We ran DFT-HSE06 on a threefold-coordinated Ge atom with three O neighbors and a dangling bond in the vicinity of the nitrided-GeO2/Ge(001) interface (5.1 Å into the amorphous GeO2 from interface 1, total charge 0, reaction: Ge• + HF → Ge-F + H) (remark: one path at one site in one model; the released atom ends up bonded, not free; an end point may not be fully relaxed; more than one step, with one saddle converged; not checked against measurements) and found that its barrier for the forward reaction is 1.73 eV.

When a Si dangling bond (backed by one Ge, one O and one Si) near the interface of SiO2 on Si0.5Ge0.5(001) strained to Si (0.7 Å into the Si0.5Ge0.5 from interface 2, total charge 0, reaction: Si• + HF → Si-F + H) is calculated with DFT-HSE06 (remark: one path at one site in one model; the released atom ends up bonded, not free; an end point may not be fully relaxed; the climb out of an intermediate well exceeds this barrier; more than one step, with one saddle converged; the path dips below its start; not checked against measurements), the barrier for the forward reaction is 0.28 eV.

When an As dangling bond (backed by one As, one Ga and one In) near the interface of Al2O3 on As-terminated In0.5Ga0.5As(001) (1.3 Å into the In0.5Ga0.5As from interface 1, the upper As-terminated (001) face of In0.5Ga0.5As against Al2O3, total charge 0, reaction: As• + NH3 → As-NH2 + H) is calculated with LC-ωPBE (remark: one path at one site in one model; the dangling bond's spin starts on another atom; the molecule starts bonded to another atom; the released atom ends up bonded, not free; an end point may not be fully relaxed; may include a change elsewhere in the stack; more than one step, with one saddle converged; not checked against measurements), the barrier for the forward reaction is 3.32 eV.

We ran LC-ωPBE on an O_3≡Si• defect near the interface of SiO2 on the polar faces of 4H-SiC (4.6 Å into the amorphous SiO2 from interface 1, the Si face, (0001), of 4H-SiC against SiO2, total charge 0, reaction: Si• + H2S → Si-SH + H) (remark: one path at one site in one model; an end point may not be fully relaxed; the path dips below its start; not checked against measurements) and found that its barrier for the forward reaction is 0.42 eV and its E_FS − E_IS is 0.22 eV.

When a Ga DB backed by three N atoms near the interface of SiO2 with the polar faces of GaN (0.7 Å into the GaN from interface 1, the Ga face, (0001), of GaN against SiO2, total charge 0, reaction: among the atoms of Ga-F + H2O, a step that breaks Ga-O, Ga-F and O-H and forms Ga-O, Ga-O and F-H) is calculated with DFT-r2SCAN (remark: one path at one site in one model; a more direct path may be much lower; an end point may not be fully relaxed; may include a change elsewhere in the stack; not checked against measurements), the barrier for the forward reaction is 1.42 eV.

We ran LC-ωPBE on an O vacancy near the interface of SiO2 on Si0.75Ge0.25(001) strained to Si (5.7 Å into the amorphous SiO2 from interface 1, total charge 0, reaction: Si-Si + a free H atom → Si• + H-Si, or a bridge of H) (remark: one path at one site in one model; may include a change elsewhere in the stack; not checked against measurements) and found that its barrier for the forward reaction is 0.05 eV, its back-reaction barrier, E_b,rev is 2.26 eV and its E_FS − E_IS is -2.21 eV.

We ran r²SCAN+rVV10 on a regular Al-O bond near the interface of an amorphous Al2O3 film on monolayer WSe2 (1.8 Å into the amorphous Al2O3 from interface 1, total charge 0, reaction: among the atoms of Al-O + HF, a step that breaks Al-O and O-H and forms Al-F and O-H) (remark: one path at one site in one model; a more direct path may be much lower; may include a change elsewhere in the stack; the top is that of the reactants' approach, before the bond breaks; not checked against measurements) and found that its barrier for the forward reaction is 0.67 eV and its back-reaction barrier, E_b,rev is 0.10 eV.

When a Si DB (back bonds: 2 Ge, 1 O) near the HfO2/SiO2/Si0.75Ge0.25(001) interface (Si0.75Ge0.25 pseudomorphic to Si) (0.4 Å into the Si0.75Ge0.25 from interface 4, the lower (001) face of Si0.75Ge0.25 against SiO2, total charge 0, reaction: Si-F → bare Si + F in a nearby bond) is calculated with RPBE (remark: one path at one site in one model; the bonds that change differ from those named; not checked against measurements), the barrier for the forward reaction is 2.35 eV, the back-reaction barrier, E_b,rev is 0.39 eV and the E_FS − E_IS is 1.96 eV.

We ran HISS on a silicon dangling bond back-bonded to three oxygen atoms near the interface of SiO2 with Si(001) (3.1 Å into the amorphous SiO2 from interface 1, total charge 0, reaction: Si-H + H2O → Si-OH + H2) (remark: one path at one site in one model; not checked against measurements) and found that its barrier for the forward reaction is 1.86 eV, its back-reaction barrier, E_b,rev is 2.60 eV and its E_FS − E_IS is -0.74 eV.

We ran HISS on trivalent Si center back-bonded to two Si atoms and one O atom near the Si(001)/Al2O3 interface (0.6 Å into the Si from interface 2, the lower (001) face of Si against Al2O3, total charge 0, reaction: Si-H → bare Si + H on a nearby anion) (remark: one path at one site in one model; the same calculation in HSE06 missed its lab check) and found that its barrier for the forward reaction is 2.41 eV, its back-reaction barrier, E_b,rev is 0.44 eV and its E_FS − E_IS is 1.97 eV.

We ran DFT-r2SCAN on regular Hf–O bond, near-interface, HfSiO4 on Si(001) (1.4 Å into the amorphous HfSiO4 from interface 1, the upper (001) face of Si against HfSiO4, total charge 0, reaction: Hf-O + H2O → Hf-OH + H-O) (remark: one path at one site in one model; the bonds that change differ from those named; not checked against measurements) and found that its barrier for the forward reaction is 1.74 eV, its back-reaction barrier, E_b,rev is 0.51 eV and its E_FS − E_IS is 1.23 eV.

We ran RPBE on a threefold-coordinated Ge atom with one dangling bond and three Ge neighbours, near the interface between HfO2 and Ge(001) (0.6 Å into the Ge from interface 1, the upper (001) face of Ge against HfO2, total charge 0, reaction: Ge-H → bare Ge + H in a nearby bond) (remark: one path at one site in one model; a route with other bond changes is lower; not checked against measurements) and found that its barrier for the forward reaction is 1.49 eV and its back-reaction barrier, E_b,rev is 0.57 eV.

When a C dangling bond (backed by three C) near the SiO2/diamond(111) interface (0.7 Å into the diamond from interface 1, total charge 0, reaction: C• + H2O → C-OH + H) is calculated with DFT-r2SCAN (remark: one path at one site in one model; an end point may not be fully relaxed; not checked against measurements), the barrier for the forward reaction is 3.23 eV, the back-reaction barrier, E_b,rev is 0.65 eV and the E_FS − E_IS is 2.58 eV.

We ran DFT-HSE06 on an N dangling bond (backed by three Ga) near the interface of Al2O3 on Al0.25Ga0.75N(0001) (1.0 Å into the Al0.25Ga0.75N from interface 2, the N face, (000-1), of Al0.25Ga0.75N against Al2O3, total charge 0, reaction: N-H → bare N + H on a nearby anion) (remark: one path at one site in one model; not checked against measurements) and found that its barrier for the forward reaction is 1.76 eV, its back-reaction barrier, E_b,rev is 0.11 eV and its E_FS − E_IS is 1.65 eV.

When a regular Hf-O bond near the interface of an amorphous HfO2 film on monolayer MoS2 (2.1 Å into the amorphous HfO2 from interface 1, total charge 0, reaction: Hf-O + HF → Hf-F + H-O) is calculated with HISS (remark: one path at one site in one model; the start was held apart, and is no minimum; a doubtful saddle; no saddle lies above both ends; not checked against measurements), the barrier for the forward reaction is 0.00 eV.

We ran DFT-r2SCAN on the oxygen vacancy near the interface between Al2O3 and In-terminated InP(001) (2.5 Å into the amorphous Al2O3 from interface 1, the upper cation-terminated (001) face of InP against Al2O3, total charge +1, reaction: H in the O vacancy → the vacancy + H on a nearby anion) (remark: one path at one site in one model; not checked against measurements) and found that its barrier for the forward reaction is 1.77 eV, its back-reaction barrier, E_b,rev is 0.25 eV and its E_FS − E_IS is 1.52 eV.